Compound; Case; Method; Remark; low end of the range for log10 of the rate of uptake on bare SiGe normalised to that on SiO₂ at 500 °C; low end of the range for log10 of the rate of uptake on bare SiGe normalised to that on SiO₂ at 600 °C; log10 uptake rate ratio (bare SiGe over SiO₂, 500 °C, upper bound); log10 uptake rate ratio (bare SiGe over SiO₂, 600 °C, upper bound)
bare Si0.5Ge0.5(100), with buckled dimers (p(2×2)) versus amorphous SiO2 with 4.1 OH per nm²; initial uptake of Ge2H6 with no inhibitor, precursor pressure of 10 Pa; transition-state theory on r2SCAN+rVV10 (no better than guessing on published processes); "this method missed its lab check on sticking probabilities; first steps on ideal surfaces, not a film's selectivity; one patch of a glass that a learned potential made; the limits are for a further step that takes 1 s or no time; the slab has a lower form; this approach missed its lab check on selectivity; uptake on bare SiGe may be too low"; 8.8; 6.7; 10.7; 9.4